First-principles data

Calculations on magnesium at the Σ7 (321)[-111] symmetric tilt grain boundary in fcc copper (1 solute atom per 0.96 nm²) with RPBE (remark: the same calculation in r2SCAN missed its lab check) yield a solute segregation energy to the lowest-energy site from a substitutional site in bulk Cu (negative if bound) of -0.57 eV.